Computed values

dinickel silicide (Ni2Si) (Pnma, #62), Sb_Ni defect, the lowest of the inequivalent sites, rich limits set by the pure elements or spontaneous vacancies, ignoring other compounds | optB86b-vdW on r2SCAN geometries (remark: not checked against measurements) | solution energy (Ni-rich, Sb from bulk Sb): 4.18 eV | solution energy (Si-rich, Sb from bulk Sb): 3.38 eV
gallium arsenide (GaAs) (F-43m, #216), Fe on the Ga sublattice at the As-terminated core of the Frank partial dislocation of vacancy character, Burgers vector 1/3⟨111⟩, line along ⟨110⟩, fault plane (111), lowest core structure found, one defect per 16.0 Å of line | r2SCAN (remark: this method missed its lab check in Si) | binding energy to the dislocation (positive if they attract, charge 0): 0.59 eV
bixbyite In2O3 (Ia-3), Tc on In's site, on the In site with 6 O neighbours at a mean 2.19 Å, net spin 1 μB at charge +3 and 2 μB at charge +2 | r2SCAN (remark: from an extrapolated curve; such barriers missed their lab check, and real ones can be far lower) | classical capture barrier from the configuration-coordinate curves (electron capture at charge +3): 0.07 eV
reaction Mo(CH2CHCH2)Cp(CO)2* → Mo(CH2CHCH2)Cp(CO)* + CO* on Mo(321) precovered with 10.8 O per nm², 1.67 nm² cell | harmonic transition-state theory on RPBE//rev-vdW-DF2 (remark: an adsorbed state may be short-lived; it may split as it lands; the barrier may be far too high, as the path may not begin at the reactant's lowest pose; the saddle has no imaginary mode on a rigid slab; may be too fast, as any rise to the separated fragments isn't counted; the reactant is unbound in this method, so this means little) | log10 of the forward rate constant in s⁻¹ (200 °C): -23.1 | log10 of the forward rate constant in s⁻¹ (300 °C): -17.4 | log10 of the forward rate constant in s⁻¹ (400 °C): -13.4
2×1-reconstructed Ge(001), otherwise H-terminated, reaction SbCl3(g) → SbCl2* + Cl* (dissociative adsorption) at the two atoms of one dimer (bare Ge and bare Ge), 2.56 nm² cell | r2SCAN+rVV10 | zero-point correction to the adsorption energy before reaction: 0.01 eV | zero-point correction to the reaction energy (from the separated reactants to the product): 0.03 eV
decomposition of surface-bound CH3C(CH)(O)O to surface-bound CH3C(C)(O)O and hydrogen adatom on Ir(100) | rev-vdW-DF2 (remark: not checked against measurements) | reaction energy (each species adsorbed separately): 0.09 eV
amorphous In-Ga-Zn oxide (In:Ga:Zn = 4:1:1), O atom (bonded to 4 In at 2.06 to 2.23 Å), defect-free, quenched sample 6 | HSE06 on r2SCAN geometries (remark: such values missed their lab check; a learned potential made the glass) | quadrupole coupling C_Q of ¹⁷O: 2.33 MHz
cadmium sulphide (CdS) (P63mc, #186), wurtzite structure, in shear on (0001) along [2-1-10], other stresses relaxed | r2SCAN | distance between the Cd-S neighbours that the load stretches most (at 17.5% shear strain): 2.565 Å | distance between the Cd-S neighbours that the load stretches most (at 21% shear strain): 2.571 Å | distance between the Cd-S neighbours that the load stretches most (at 24.5% shear strain): 2.578 Å | distance between the Cd-S neighbours that the load stretches most (at 28% shear strain): 2.585 Å | distance between the Cd-S neighbours that the load stretches most (at 29.8% shear strain): 2.588 Å | distance between the Cd-S neighbours that the load stretches most (at 31.5% shear strain): 2.592 Å
the reaction Ru(CO)4* → Ru(CO)3* + CO* on Ru(0001) precovered with 7.9 CO per nm², 1.02 nm² cell | harmonic transition-state theory on r2SCAN+rVV10//rev-vdW-DF2 (remark: the same calculation in rev-vdW-DF2 missed its lab check on clean surfaces' barriers; only an estimate, as no saddle converged; may be too fast, as any rise to the separated fragments isn't counted) | log10 of the reaction probability per collision from the gas (300 °C, if the layer doesn't block it): 0.0
cubic dysprosia, substitutional vanadium impurity at the Dy site, on the 24d site with 6 O neighbours at a mean 2.28 Å, with the pure elements as reservoirs | r2SCAN with HSE06 band edges (remark: the guest's 4f shell is frozen; not checked against measurements) | formation energy with Fermi level in mid gap: 3.61 eV | most stable charge with Fermi level in mid gap: 1 e
exchange reaction Rh(C2H5)2Cl(g) + Zn(C2H5)2(g) → Rh(C2H5)3(g) + Zn(C2H5)Cl(g) | CCSD(T)//ωB97X-D3(BJ) (remark: not checked against measurements) | reaction enthalpy at 298 K: -46.0 kJ/mol
amorphous In-Ga-Zn oxide (In:Ga:Zn = 1:1:4), O atom (neighbours Ga at 1.87 Å (which has 4 O), Zn at 1.94 Å (4 O), In at 2.13 Å (5 O); 2.86 Å from the defect) at an O vacancy (charge +2; the missing O was bonded to 1 In and 2 Zn; nearest metals Zn at 1.9 Å, Zn at 2.2 Å, Zn at 2.6 Å, In at 3.0 Å and In at 3.4 Å), 1 eV broadening, energy scale calibrated to ZnO's measured peak | r2SCAN with half a core hole (remark: not checked against measurements; a learned potential made the glass) | peak cross-section of the O K-edge absorption (1st of 3 peaks): 1.07 Mb | peak cross-section of the O K-edge absorption (2nd of 3 peaks): 0.99 Mb | peak cross-section of the O K-edge absorption (3rd of 3 peaks): 0.57 Mb
α-cristobalite SiO2(101) surface with a single-silanol density of 4.9 nm⁻², reaction O-H* + Co(MeCp)2 → O-Co(MeCp)* + MeCpH (first ligand exchange), 1.63 nm² cell | HSE06-D3(BJ)//r2SCAN+rVV10 with a ωB97M-V cluster correction (remark: not checked against measurements) | adsorption energy before reaction (negative if bound): -0.91 eV | reaction energy (from the separated reactants to the adsorbed products, before desorption): 0.46 eV
CH3OH* → CH3O* + H* on Rh(211) at a MeCp precoverage of 1.7 nm⁻², 1.78 nm² cell | rev-vdW-DF2 (remark: the layer has a lower arrangement that the search missed) | O-H distance in the transition state (breaking bond): 1.37 Å | magnitude of the transition state's imaginary frequency (rigid slab): 1229 cm-1 | net Bader charge on the adsorbate in the transition state: -0.27 e | zero-point correction to the forward barrier: -0.22 eV
amorphous In-Ga-Zn-O (In:Ga:Zn = 1:4:1), O atom (bonded to 2 Ga and 1 Zn; 2.96 Å from the defect) at an O vacancy holding one H (charge -1; as H on metal; the missing O was bonded to 2 Ga and 1 Zn; nearest metals Zn at 1.6 Å, Ga at 1.7 Å, Ga at 1.9 Å, Ga at 3.2 Å and Ga at 3.2 Å) | LAK on r2SCAN geometries (remark: such values missed their lab check; a learned potential made the glass; metals trap two of the electrons, and in HSE06 such forms are almost never as stable as charge +1) | quadrupole coupling C_Q of ¹⁷O: 4.68 MHz
hafnium (Hf) (P63/mmc, #194), Ta_Hf defect | r2SCAN (remark: not checked against measurements) | solution energy (against bulk Ta): 0.62 eV
CH3CH2CH2CH2* → CH3CH2CH2CH* + H* on Si-terminated ZrSi2(021) (c < a < b) | harmonic transition-state theory on RPBE//rev-vdW-DF2 | log10 of the forward rate constant in s⁻¹ (200 °C): 3.4 | log10 of the forward rate constant in s⁻¹ (300 °C): 5.1 | log10 of the forward rate constant in s⁻¹ (400 °C): 6.3 | log10 of the backward rate constant in s⁻¹ (300 °C, per site at unit coverages): 6.8
HZO (HfZrO4) (Pc, #7), F_O–Si_Hf pair, polar orthorhombic phase, Hf and Zr in alternate (001) planes, charge +1, at a 3-fold site of O, C1 symmetry | r2SCAN | mean distance from Si to 3 O neighbours (for the defect's Si): 1.628 Å | bond length F-Hf (at the defect): 2.070 Å | net spin moment: 0 μB
beta-silicon nitride (P63/m, #176), Mg_Si–Ti_Si pair, charge -2, atom: Ti with 4 N at 1.77 to 1.92 Å, part of the defect | HSE06 ΔSCF on r2SCAN geometries (remark: such values missed their lab check, which had only other elements) | core-level Ti 2p binding-energy shift (relative to Ti on Si's site at charge 0): -1.48 eV
bare Pt(111), surface Pt atom (bonded to 9 Pt, and to N of the adsorbate; 0.2 Å above the adsorbate-free surface's top heavy atom; one of 2 alike) beside intact adsorbed SiMe2(NMe2)2, coverage 0.94 per nm² | PBEsol ΔSCF on r2SCAN+rVV10 geometries (remark: its lab check passed, but had no case like this) | core-level Pt 4f7/2 binding energy (from the Fermi level, calibrated to one measured line): 71.08 eV | core-level Pt 4f7/2 binding-energy shift (relative to the substrate's own line): 0.02 eV
beryllium-doped germanium (Fd-3m) with a substitutional dopant concentration of 3.4×10²⁰ cm⁻³ (0.781 at.%), periodic array of neutral dopants, at the undoped r2SCAN lattice, no spin-orbit coupling, conduction band edge taken at L | LAK on r2SCAN geometries (remark: not checked against measurements) | Fermi level below the valence band edge (undoped host with as many holes in jellium): 0.321 eV
amorphous In-Ga-Zn-O (In:Ga:Zn = 1:2:1), O atom (bonded to 3 In and 1 Zn; 3.23 Å from the defect) at interstitial H (charge +1; as a hydroxyl; nearest metals Ga at 2.5 Å, In at 2.7 Å, In at 3.0 Å, Zn at 3.0 Å and Ga at 3.1 Å) | r2SCAN (remark: not checked against measurements; a learned potential made the glass; without the cell's charged background, about 0.2 eV higher per unit of positive charge; with the core hole its sign may differ) | initial-state O 1s binding-energy shift (relative to its element's mean in the defect-free film): 0.33 eV | initial-state O 1s binding-energy shift (relative to the same atom without the defect): 0.04 eV
second intermediate in the aqueous cleavage of the Si-O bond of Si(OSiH3)2(OH)-OH (a cluster model of SiO2) by water, 3 further explicit waters, in pure water, associative path; at this point: adduct | B3LYP-D4/C-PCM | Si-O distance (bond to the leaving group): 1.698 Å
rutile germania, Mg_i defect, charge +2, no free-carrier scattering, averaged over directions | HSE06 (partly with r2SCAN force constants) + T-matrix and Boltzmann transport (remark: the same calculation in r2SCAN missed its lab check on dopants that give free carriers; the defect's scattering is probably a little low) | threshold defect concentration (lowering the lattice thermal conductivity at 300 K by 10%): 1.4e+19 cm⁻³ | threshold defect concentration (lowering the lattice thermal conductivity at 300 K by 50%): 2.3e+20 cm⁻³